{"formula": "antiparallel MoS2/WS2 van der Waals bilayer with stacking sequence AbA/CbC (bottom layer first)", "case": "bottom-up stacking notation, uppercase anions, strained into a commensurate 1×1 cell", "xc": "rev-vdW-DF2", "remark": "not checked against measurements", "electrostatic potential step (vacuum above minus below) [mV]": 34.0, "interlayer shear mode of rigid layers [cm-1]": 15.2, "interlayer breathing mode of rigid layers [cm-1]": 31.0}
{"formula": "4-layer MoS2 with AbA BcB AbA BcB stacking", "case": "stacking sequence read from the bottom up, capital letters denote anions", "xc": "HSE06-D3(BJ) on r²SCAN+rVV10 geometries", "remark": "not checked against measurements", "electrostatic potential step (vacuum above minus below) [mV]": -49.6, "out-of-plane 2D polarization (positive upward) [pC/m]": -0.439}
{"formula": "3L WSe2 (AbA/BcB/CbC)", "case": "stacking sequence read from the bottom up, capital letters denote anions", "xc": "HSE06-D3(BJ) on r²SCAN+rVV10 geometries", "remark": "not checked against measurements", "electrostatic potential step (vacuum above minus below) [mV]": -44.8, "out-of-plane 2D polarization (positive upward) [pC/m]": -0.397}
{"formula": "stack of MoSe2, WSe2 and WSe2 (bottom to top) in AbA BcB CaC stacking", "case": "bottom-up stacking notation, uppercase anions, strained into a commensurate 1×1 cell", "xc": "HSE06-D3(BJ) on r²SCAN+rVV10 geometries", "remark": "not checked against measurements", "electrostatic potential step (vacuum above minus below) [mV]": -61.7, "out-of-plane 2D polarization (positive upward) [pC/m]": -0.546}
{"formula": "a bilayer of WSSe (S-W-Se from the bottom) on MoSSe (Se-Mo-S from the bottom) in AbA BcB stacking", "case": "sites lettered from the bottom, anions in capitals, strained to a common lattice", "xc": "HSE06-D3(BJ) on r²SCAN+rVV10 geometries", "remark": "not checked against measurements", "electrostatic potential step (vacuum above minus below) [mV]": -66.3}
{"formula": "stack of α-In2Se3 (fourfold side down), α-In2Se3 (fourfold side down) and α-In2Se3 (fourfold side up) (bottom to top) in AbBcA BcCaB CbAaC stacking", "case": "stacking sequence read from the bottom up, capital letters denote anions", "xc": "HSE06-D3(BJ) on r²SCAN+rVV10 geometries", "remark": "not checked against measurements", "electrostatic potential step (vacuum above minus below) [mV]": -1349.9, "out-of-plane 2D polarization (positive upward) [pC/m]": -11.952}
{"formula": "parallel bilayer of boron phosphide on WS2 midway between AbA Bc and AbA Ca stacking", "case": "bottom-up stacking notation, uppercase anions, strained into a commensurate 1×1 cell", "xc": "HSE06-D3(BJ) on r²SCAN+rVV10 geometries", "remark": "not checked against measurements", "electrostatic potential step (vacuum above minus below) [mV]": 107.8}
{"formula": "antiparallel bilayer of WS2 in AbA BaB stacking", "case": "stacking sequence read from the bottom up, capital letters denote anions", "xc": "rev-vdW-DF2 in Quantum ESPRESSO on VASP's geometries", "remark": "not checked against measurements", "electrostatic potential step (vacuum above minus below) [mV]": 0.0}
{"formula": "bilayer of H-WSTe (S-W-Te from the bottom) on MoSe2 midway between AbA BcB and AbA CaC stacking", "case": "bottom-up stacking notation, uppercase anions, strained into a commensurate 1×1 cell", "xc": "rev-vdW-DF2", "remark": "not checked against measurements", "electrostatic potential step (vacuum above minus below) [mV]": 1369.1}
{"formula": "antiparallel bilayer of SnSe2 on HfSe2 midway between AbC AcB and AbC BaC stacking", "case": "bottom-up stacking notation, uppercase anions, strained into a commensurate 1×1 cell", "xc": "rev-vdW-DF2", "remark": "not checked against measurements", "electrostatic potential step (vacuum above minus below) [mV]": -14.4}
{"formula": "vdW heterobilayer (top layer SnS2, bottom layer ZrS2, 0° twist, AbC BcA stacking)", "case": "bottom-up stacking notation, uppercase anions, strained into a commensurate 1×1 cell", "xc": "HSE06-D3(BJ) on r²SCAN+rVV10 geometries", "remark": "not checked against measurements", "electrostatic potential step (vacuum above minus below) [mV]": -40.6}
{"formula": "a parallel bilayer of HfS2 on GaS in AbbA AbC stacking", "case": "sites lettered from the bottom, anions in capitals, strained to a common lattice", "xc": "HSE06-D3(BJ) on r²SCAN+rVV10 geometries", "remark": "not checked against measurements", "electrostatic potential step (vacuum above minus below) [mV]": -74.3}
{"formula": "a parallel bilayer of WSi2N4 on MoSi2N4 midway between AbBcBbA BcCaCcB and AbBcBbA CaAbAaC stacking", "case": "sites lettered from the bottom, anions in capitals, strained to a common lattice", "xc": "rev-vdW-DF2", "remark": "not checked against measurements", "electrostatic potential step (vacuum above minus below) [mV]": 1.5}
{"formula": "a 5-layer stack of GaSe in AbbA BccB AbbA BccB AbbA stacking", "case": "sites lettered from the bottom, anions in capitals", "xc": "HSE06-D3(BJ) on r²SCAN+rVV10 geometries", "remark": "not checked against measurements", "electrostatic potential step (vacuum above minus below) [mV]": 0.0, "out-of-plane 2D polarization (positive upward) [pC/m]": 0.000}
{"formula": "an 8-layer stack of H-MoTe2 in AbA BcB CaC AbA BcB CaC AbA BcB stacking", "case": "sites lettered from the bottom, anions in capitals", "xc": "HSE06-D3(BJ) on r²SCAN+rVV10 geometries", "remark": "not checked against measurements", "electrostatic potential step (vacuum above minus below) [mV]": -367.0, "out-of-plane 2D polarization (positive upward) [pC/m]": -3.249}
{"formula": "bilayer of α-In2Se3-type In2S3 (fourfold side down) in AbBcA BcCaB stacking", "case": "stacking sequence read from the bottom up, capital letters denote anions", "xc": "HSE06-D3(BJ) on r²SCAN+rVV10 geometries", "remark": "not checked against measurements; a layer's own planes slip at some shifts, so it may keep its form only by symmetry", "electrostatic potential step (vacuum above minus below) [mV]": -3370.9}
{"formula": "an antiparallel bilayer of SnSe2 in AbC AcB stacking", "case": "under a vertical pressure of 2 GPa, sites lettered from the bottom, anions in capitals", "xc": "HSE06-D3(BJ) on r²SCAN+rVV10 geometries", "remark": "not checked against measurements", "electrostatic potential step (vacuum above minus below) [mV]": 32.0}
{"formula": "an antiparallel bilayer of SnS2 on HfS2 midway between AbC AcB and AbC BaC stacking", "case": "sites lettered from the bottom, anions in capitals, strained to a common lattice", "xc": "optB86b-vdW", "remark": "not checked against measurements", "electrostatic potential step (vacuum above minus below) [mV]": -3.6}
{"formula": "antiparallel bilayer of Bi2Se3 on InSe midway between AbbA BaCbA and AbbA CbAcB stacking", "case": "bottom-up stacking notation, uppercase anions, strained into a commensurate 1×1 cell", "xc": "rev-vdW-DF2", "remark": "not checked against measurements", "electrostatic potential step (vacuum above minus below) [mV]": -1.4}
{"formula": "bilayer HfSe2 (antiparallel, AbC AcB stacking)", "case": "P⊥ = 8 GPa, sites bottom → top, anions uppercase", "xc": "optB86b-vdW", "remark": "not checked against measurements", "electrostatic potential step (vacuum above minus below) [mV]": 97.5, "interlayer shear mode of rigid layers [cm-1]": 25.0, "interlayer breathing mode of rigid layers [cm-1]": 56.8, "mean electrostatic potential at the upper layer's atoms minus the lower's [mV]": 73.3}
{"formula": "bilayer of α-In2Se3-type Ga2S3 (fourfold side down) in AbBcA CbBaC stacking", "case": "stacking sequence read from the bottom up, capital letters denote anions", "xc": "HSE06-D3(BJ) on r²SCAN+rVV10 geometries", "remark": "not checked against measurements", "electrostatic potential step (vacuum above minus below) [mV]": -3316.8}
{"formula": "an antiparallel bilayer of ZrS2 on GaSe in AbbA CbA stacking", "case": "sites lettered from the bottom, anions in capitals, strained to a common lattice", "xc": "HSE06-D3(BJ) on r²SCAN+rVV10 geometries", "remark": "not checked against measurements", "electrostatic potential step (vacuum above minus below) [mV]": -16.8}
{"formula": "R-type (AbA BcB) heterobilayer of MoSSe atop MoSe2 (S-Mo-Se with S at the interface)", "case": "bottom-up stacking notation, uppercase anions, strained into a commensurate 1×1 cell", "xc": "rev-vdW-DF2", "remark": "not checked against measurements", "electrostatic potential step (vacuum above minus below) [mV]": 550.5, "interlayer shear mode of rigid layers [cm-1]": 20.4, "interlayer breathing mode of rigid layers [cm-1]": 32.1}
{"formula": "AbbA BcA-stacked parallel SnS2-on-GaS heterobilayer", "case": "bottom-up stacking notation, uppercase anions, strained into a commensurate 1×1 cell", "xc": "rev-vdW-DF2 in Quantum ESPRESSO on VASP's geometries", "remark": "not checked against measurements", "electrostatic potential step (vacuum above minus below) [mV]": -67.2}
{"formula": "an antiparallel bilayer of PtSe2 in AbC AcB stacking", "case": "at +2% biaxial strain, sites lettered from the bottom, anions in capitals", "xc": "HSE06-D3(BJ) on r²SCAN+rVV10 geometries", "remark": "not checked against measurements", "electrostatic potential step (vacuum above minus below) [mV]": 89.9}
{"formula": "8-layer 3R-MoSe2 (AbA BcB CaC AbA BcB CaC AbA BcB)", "case": "stacking sequence read from the bottom up, capital letters denote anions", "xc": "HSE06-D3(BJ) on r²SCAN+rVV10 geometries", "remark": "not checked against measurements", "electrostatic potential step (vacuum above minus below) [mV]": -335.6, "out-of-plane 2D polarization (positive upward) [pC/m]": -2.971}
{"formula": "parallel bilayer of HfS2 on H-MoTe2 in AbA BcA stacking", "case": "bottom-up stacking notation, uppercase anions, strained into a commensurate 1×1 cell", "xc": "optB86b-vdW", "remark": "not checked against measurements; rough, as the gap is nearly or fully closed", "electrostatic potential step (vacuum above minus below) [mV]": -301.5, "interlayer shear mode of rigid layers [cm-1]": 16.3, "interlayer breathing mode of rigid layers [cm-1]": 29.9}
{"formula": "3-layer stack of WSi2N4 in AbBcBbA BcCaCcB AbBcBbA stacking", "case": "stacking sequence read from the bottom up, capital letters denote anions", "xc": "HSE06-D3(BJ) on r²SCAN+rVV10 geometries", "remark": "not checked against measurements", "electrostatic potential step (vacuum above minus below) [mV]": 0.0, "out-of-plane 2D polarization (positive upward) [pC/m]": 0.000}
{"formula": "pair of identically oriented InSe monolayers stacked as AbbA BccB", "case": "under -2% biaxial strain, stacking listed bottom to top, anions in uppercase", "xc": "HSE06-D3(BJ) on r²SCAN+rVV10 geometries", "remark": "not checked against measurements", "electrostatic potential step (vacuum above minus below) [mV]": -5.8}
{"formula": "a bilayer of PtSSe (S-Pt-Se from the bottom) on H-MoTe2 in AbA AbC stacking", "case": "sites lettered from the bottom, anions in capitals, strained to a common lattice", "xc": "optB86b-vdW", "remark": "not checked against measurements", "electrostatic potential step (vacuum above minus below) [mV]": 507.4}
{"formula": "monolayer ZrS2 on monolayer H-MoTe2 in antiparallel AbA AcB stacking", "case": "bottom-up stacking notation, uppercase anions, strained into a commensurate 1×1 cell", "xc": "HSE06-D3(BJ) on r²SCAN+rVV10 geometries", "remark": "not checked against measurements", "electrostatic potential step (vacuum above minus below) [mV]": -172.9}
{"formula": "bilayer of α-In2Se3-type Ga2Se3 (fourfold side down) in AbBcA BcCaB stacking", "case": "stacking sequence read from the bottom up, capital letters denote anions", "xc": "optB86b-vdW", "remark": "not checked against measurements; rough, as the gap is nearly or fully closed", "electrostatic potential step (vacuum above minus below) [mV]": -2017.1, "interlayer shear mode of rigid layers [cm-1]": 13.8, "interlayer breathing mode of rigid layers [cm-1]": 22.2}